According to DFT-HSE06, the (100) surface of Hf4TiC5 in I4/m (14.4 Å film) has a calculated energy band gap of 0.00 eV.
At the PBEsol+SOC level, hexagonal tantalum nitride in P$\bar{6}$2m shows an electronic density of states near the Fermi level (within about 0.4 eV) of 0.124 states/eV per atom.
According to DFT-HSE06, the point defect Ni$_\text{Si}$ in hexagonal Ti$_{10}$Ge$_3$Si$_3$ in P$\bar{6}$2m (1 in 6) has a substitutional energy of 2.10 eV.
According to r2SCAN+SOC, orthorhombic Pd$_4$Cu$_5$ in Immm has an electronic density of states near the Fermi level (within about 0.2 eV) of 0.451 states/eV per atom.